Simulation summary

C on Si's site near the interface of nitrided SiO2 on the polar faces of 4H-SiC (0.7 Å into the 4H-SiC from interface 1, the Si face, (0001), of 4H-SiC against nitrided SiO2, at a site bonded to 3 C + 1 N) was studied in HSE06 (remark: one site in one model; a metastable level; this method missed its lab check), where its 0/-1 trap level above the valence band edge of 4H-SiC equals 3.12 eV, its 0/-1 defect level measured down from the conduction-band bottom of 4H-SiC equals 0.02 eV, its defect level (0/-1) above EV of a-SiO2 equals 5.67 eV, its EC − Et (0/-1, a-SiO2) equals 1.80 eV, its -1/-2 trap level above the valence band edge of 4H-SiC equals 3.11 eV and its -1/-2 defect level measured down from the conduction-band bottom of 4H-SiC equals 0.02 eV.